{"formula": "reaction Ti(N(CH3)2)3(Cp)* → Ti(CH3NCH2)(N(CH3)2)2(Cp)* + H* on Al-terminated Al3Ti(110)", "xc": "rev-vdW-DF2", "remark": "this method puts whole depositions too far uphill", "reaction energy (each species adsorbed separately) [eV]": 0.38}
{"formula": "H2* → 2 H* on EtCp-precovered Rh(111) (2.5 EtCp/nm²)", "case": "1.57 nm² cell", "xc": "rev-vdW-DF2", "H-H distance in the transition state (breaking bond) [Å]": 1.02, "magnitude of the transition state's imaginary frequency (rigid slab) [cm-1]": 151, "net Bader charge on the adsorbate in the transition state [e]": -0.04, "zero-point correction to the forward barrier [eV]": -0.01}
{"formula": "Ga2O3 with an amorphous structure", "case": "Ga atom (bonded to 5 O at 1.85 to 2.15 Å) (the higher in coupling of 2 such), defect-free, quenched sample 2", "xc": "DFT (r2SCAN)", "remark": "such values missed their lab check; a learned potential made the glass", "quadrupole coupling C_Q of ⁷¹Ga [MHz]": -10.9, "field-gradient asymmetry η": 0.67}
{"formula": "SiF2CH3* → CH3* + SiF2* on Ir(111)", "xc": "harmonic transition-state theory on RPBE//rev-vdW-DF2", "log10 of the forward rate constant in s⁻¹ (200 °C)": 5.8, "log10 of the forward rate constant in s⁻¹ (300 °C)": 6.9, "log10 of the forward rate constant in s⁻¹ (400 °C)": 7.7, "log10 of the backward rate constant in s⁻¹ (300 °C, per site at unit coverages)": 5.3}
{"formula": "initially bare Si0.5Ge0.5(100), with buckled dimers (p(2×2)), after adsorbing 6.5 HCl per nm²", "case": "1.23 nm² cell", "xc": "r²SCAN+rVV10", "remark": "a rebuilt layer, which a real surface needn't reach; from a provisional projection; one random arrangement of the alloy", "mean H-Si ICOHP (added H bonded to 1 Si) [eV]": -6.14, "mean H-Si bond order ICOBI (added H bonded to 1 Si)": 0.93}
{"formula": "HCl/Re(0001), clean surface", "case": "coverage 0.95 per nm², intact", "xc": "rev-vdW-DF2", "remark": "at best metastable, as a reacted form is lower in r2SCAN+rVV10", "shortest bond from adsorbate Cl to surface Re [Å]": 2.72}
{"formula": "surface reaction CH2CHCHC_ads → CHCHCHC_ads + H_ads on single-crystal W(110)", "xc": "rev-vdW-DF2", "C-H distance in the transition state (breaking bond) [Å]": 1.53, "magnitude of the transition state's imaginary frequency (rigid slab) [cm-1]": 999, "net Bader charge on the adsorbate in the transition state [e]": -1.82, "zero-point correction to the forward barrier [eV]": -0.12}
{"formula": "amorphous mixed oxide of indium, gallium and zinc in the atomic proportions 1:4:1", "case": "O atom (bonded to 3 Ga at 1.83 to 1.98 Å), defect-free, quenched sample 1", "xc": "DFT (r2SCAN)", "remark": "such values missed their lab check; a learned potential made the glass", "quadrupole coupling C_Q of ¹⁷O [MHz]": 4.90, "field-gradient asymmetry η": 0.55}
{"formula": "H-covered In0.5Ga0.5P(001)-2×2", "case": "band of the scissor of PH2 bonded to P (one mode per cell) at the reacting site after the step PH3(g) + H* → PH2* + H2(g) (at a surface P atom; with one H on each dimer), 1.3 nm² cell", "xc": "DFT (PBEsol)", "remark": "not checked against measurements; the product may have lower forms", "infrared intensity (per cell, field normal to the surface) [km/mol]": 5.1}
{"formula": "dicobalt hexacarbonyl tert-butylacetylene adsorbed on bare Ru(0001)", "case": "coverage 0.63 per nm², intact", "xc": "r²SCAN+rVV10", "remark": "this method missed its lab check; partly dissociated, with a bond stretched by over 18%", "adsorption energy (negative if bound) [eV]": -7.29}
{"formula": "[Zn(C4H2O4)(H2O)5] in water", "case": "octahedral, singlet, ligand bound by 1 carboxyl O; ligand, in any protonation state: maleate", "xc": "B3LYP-D4/C-PCM with 12 explicit outer waters", "mean bond length from Zn to the ligand's carboxyl O [Å]": 2.059, "mean bond length from Zn to water [Å]": 2.150, "number of hydrogen bonds donated to the outer waters": 7, "number of hydrogen bonds accepted from the outer waters": 7}
{"formula": "neutral H atom interacting with a neutral Pd atom in vacuum", "case": "lowest electronic state found, relative to the separate atoms", "xc": "scalar-relativistic Hartree-Fock", "remark": "not checked against measurements", "interaction energy (0.6 Å apart) [eV]": 56.26, "interaction energy (0.7 Å apart) [eV]": 30.77, "interaction energy (0.8 Å apart) [eV]": 16.94, "interaction energy (0.9 Å apart) [eV]": 9.097, "interaction energy (1 Å apart) [eV]": 4.519, "interaction energy (1.1 Å apart) [eV]": 1.807}
{"formula": "H-terminated Si(100)-(2×1) (one H per dimer atom)", "case": "band of the symmetric C-H stretch of CH3 bonded to N (3 modes per cell) at the reacting site after the step Si-H* + Hf(NEtMe)4 → Si-Hf(NEtMe)3* + HNEtMe, 1.2 nm² cell", "xc": "r²SCAN+rVV10", "remark": "not checked against measurements; this method's intensities are noisy on Si and Ge, and weak ones by twofold or more; the product may have lower forms", "infrared intensity (per cell, field normal to the surface) [km/mol]": 16}
{"formula": "amorphous InGaZnO4 of low density (4.75 g/cm³)", "case": "Ga atom (bonded to 4 O at 1.81 to 1.93 Å), defect-free, quenched sample 4", "xc": "LAK on r²SCAN geometries", "remark": "such values missed their lab check; a learned potential made the glass", "quadrupole coupling C_Q of ⁷¹Ga [MHz]": 26.8}
{"formula": "β-Si3N4(0001) surface terminated with 6.0 OH nm⁻² and 6.0 NH nm⁻²", "case": "tetrakis(dimethylamido)molybdenum adsorbed, 1.50 nm² cell", "xc": "r²SCAN+rVV10", "remark": "the slab has a lower form", "change in the cell's dipole moment on adsorption (positive if its positive end points outward) [e Å]": 0.84, "zero-point correction to the adsorption energy [eV]": 0.00, "harmonic entropy of adsorption (250 °C, 1 bar) [J/(mol K)]": -189}
{"formula": "clean (100) facet of Cu", "case": "reaction HfCl4 → HfCl3* + Cl* at a full inhibitor layer of (dimethylamino)trimethylsilane (bound by SiMe3(NMe2) → SiC5H14N* + ½ H2; 2.0 per nm²), less one molecule per cell,, 1.01 nm² cell", "xc": "optB88-vdW//r²SCAN+rVV10", "remark": "not checked against measurements", "transition-state energy (relative to the separated reactants) [eV]": -1.19, "activation barrier (from the adsorbed state) [eV]": 0.28, "shift of the transition-state energy by the inhibitor (inhibited less uninhibited surface, each at its best site) [eV]": -0.35, "reaction energy (from the separated reactants to the adsorbed products) [eV]": -1.22}
{"formula": "indium-doped bulk AlN in the graphite-like hexagonal phase (sheets held planar, 16.7% doping on a cation basis, dopants filling neighboring sheets one by one)", "case": "stress-free, Al40In8N48 cell", "xc": "HSE06 on r²SCAN+rVV10 geometries", "remark": "not checked against measurements", "highest filled level relative to the wurtzite phase's (aligned at the anions) [eV]": 0.33, "lowest empty level relative to the wurtzite phase's (aligned at the anions) [eV]": 0.47}
{"formula": "YAG (Al5Y3O12)", "sg": "Ia-3d, No. 230", "case": "Hf(Al), on the 16a site with 6 O neighbours at a mean 1.92 Å", "xc": "DFT (r2SCAN)", "remark": "this charge state isn't settled", "Bader charge of the Hf atom (defect charge +1) [e]": 2.71, "Bader charge of the Hf atom (defect charge -1) [e]": 2.33}
{"formula": "Bi adatom on freestanding h-BN monolayer with one B vacancy and 3 O substituents on its rim", "case": "where it lands", "xc": "r²SCAN+rVV10", "remark": "this method missed its lab check", "distance from the sheet's mid-plane [Å]": 3.29}
{"formula": "interstitial H in amorphous In-Ga-Zn oxide (In:Ga:Zn = 5:1:3)", "case": "mean over samples", "xc": "HISS + transition-state theory with r²SCAN prefactors", "remark": "a learned potential made the glass; the activation energy is too high, to judge by measurements", "log10 of the defect's diffusivity in cm²/s (charge +1, at 100 °C)": -21.2, "log10 of the defect's diffusivity in cm²/s (charge +1, at 200 °C)": -16.8, "log10 of the defect's diffusivity in cm²/s (charge +1, at 300 °C)": -14.0, "log10 of the defect's diffusivity in cm²/s (charge +1, at 400 °C)": -12.1}
{"formula": "bare amorphous Al2O3 surface", "case": "reaction MoOCl4 → MoOCl3* + Cl*, 1.11 nm² cell, gas at 10 Pa", "xc": "transition-state theory on rev-vdW-DF2//r²SCAN+rVV10", "remark": "this method missed its lab check on sticking probabilities; one patch of a glass that a learned potential made; the adsorbed molecule has a nearly broken bond", "log10 of the net rate per site in s⁻¹, ignoring competing reactions (150 °C)": 3.2, "log10 of the net rate per site in s⁻¹, ignoring competing reactions (250 °C)": 4.1, "log10 of the net rate per site in s⁻¹, ignoring competing reactions (350 °C)": 4.1, "log10 of the net rate per site in s⁻¹, ignoring competing reactions (450 °C)": 4.1}
{"formula": "the gas-phase reaction TaF5(CO) → TaF5 + CO", "xc": "r²SCAN-D4//PBE0-D3(BJ)", "remark": "not checked against measurements", "bond dissociation enthalpy at 298 K [kJ/mol]": 37.6}
{"formula": "pristine anatase TiO2(101)", "case": "ordered monolayer of the amine C6H7N (R-NH2 → RNH2*, R = phenyl), 2.58 molecules per nm², 1 per cell", "xc": "rev-vdW-DF2", "mean number of bonds to the surface [per molecule]": 1, "bond length from the molecule's N to the surface's Ti [Å]": 2.36}
{"formula": "Br-covered Si(001)-2×1", "case": "neutral P atom on Si's site, 2.36 nm² cell", "xc": "rev-vdW-DF2//r²SCAN+rVV10", "remark": "r2SCAN+rVV10 missed its lab check", "segregation energy from the ninth atomic layer to the top atomic layer (negative if favourable) [eV]": 0.53, "segregation energy from the ninth atomic layer to the second atomic layer (negative if favourable) [eV]": -0.05, "segregation energy from the ninth atomic layer to the third atomic layer (between the dimer rows) (negative if favourable) [eV]": 0.20, "segregation energy from the ninth atomic layer to the third atomic layer (under a dimer row) (negative if favourable) [eV]": -0.10, "segregation energy from the ninth atomic layer to the fourth atomic layer (between the dimer rows) (negative if favourable) [eV]": 0.11, "segregation energy from the ninth atomic layer to the fourth atomic layer (under a dimer row) (negative if favourable) [eV]": -0.10}
{"formula": "aqueous SiH(NH2)2-SiH3", "case": "before any attack on the bond shown by the dash", "xc": "B3LYP-D4/C-PCM", "Si-Si distance (bond to the leaving group) [Å]": 2.348}
{"formula": "amorphous mixed oxide of indium, gallium and zinc in the atomic proportions 5:1:6", "case": "Zn atom (bonded to 5 O at 2.02 to 2.22 Å), defect-free, quenched sample 2", "xc": "LAK on r²SCAN geometries", "remark": "such values missed their lab check; a learned potential made the glass", "quadrupole coupling C_Q of ⁶⁷Zn [MHz]": 25.2}
{"formula": "gaseous Ti(O)H", "case": "name: hydridooxotitanium", "xc": "binary-encounter-Bethe (BEB) theory on Hartree-Fock orbitals with an ωB97M-V threshold", "remark": "not checked against measurements; its ionization threshold is unsure; Hartree-Fock's electronic state may differ from DFT's", "peak total electron-impact ionization cross section [Å²]": 6.62, "electron energy at the peak of the ionization cross section [eV]": 68}
{"formula": "neutral Kr atom interacting with a neutral Rh atom in vacuum", "case": "lowest electronic state found, the interaction energy over the bare nuclei's repulsion", "xc": "scalar-relativistic r²SCAN", "remark": "not checked against measurements", "screening function (1.3 Å apart)": 0.00268, "screening function (1.4 Å apart)": 0.00187, "screening function (1.5 Å apart)": 0.00129, "screening function (1.6 Å apart)": 0.000891, "screening function (1.8 Å apart)": 0.000394, "screening function (2 Å apart)": 0.000153}
{"formula": "vacant O site near the interface of the Hf0.5Zr0.5O2/SiO2 stack on the (001) face of Si", "case": "3.7 Å into the amorphous Hf0.5Zr0.5O2 from interface 3, the second interface of SiO2 with Hf0.5Zr0.5O2, at a site bonded to 2 Hf + 1 Zr", "xc": "hybrid DFT (HSE06)", "remark": "one site in one model; a metastable level; not converged with the cell's size; this method missed its lab check", "transition level above valence band of Si (+1/0) [eV]": 0.53, "transition level below conduction band of Si (+1/0) [eV]": 0.59, "transition level above valence band of amorphous Hf0.5Zr0.5O2 (+1/0) [eV]": 3.77, "transition level below conduction band of amorphous Hf0.5Zr0.5O2 (+1/0) [eV]": 1.54, "transition level above valence band of amorphous SiO2 (+1/0) [eV]": 4.39, "transition level below conduction band of amorphous SiO2 (+1/0) [eV]": 3.08}
{"formula": "α-quartz SiO2", "sg": "P3221", "case": "interstitial As, in the lowest form on its migration path", "xc": "hybrid DFT (HSE06)", "remark": "a rival form or path lies close; depends on the cell's size; not checked against measurements", "relaxation volume (charge -1, Fermi level at the valence band top) [Å³]": 35.7, "relaxation volume (charge -1, Fermi level at the conduction band bottom) [Å³]": 18.9}
{"formula": "SiF3 + OAc dissociation channel of the isolated SiF3(OAc) molecule", "xc": "PBE0-D3(BJ)//ωB97X-D3(BJ)", "remark": "not checked against measurements", "bond dissociation energy at 0 K [eV]": 5.07}
{"formula": "gas-phase dissociative ionization e⁻ + SnCl2(NCMe) → SnCl(NCMe) + Cl⁺ + 2 e⁻", "case": "NCMe: acetonitrile", "xc": "CCSD(T)//ωB97X-D3(BJ)", "remark": "not checked against measurements", "thermochemical threshold energy at 0 K [eV]": 16.95}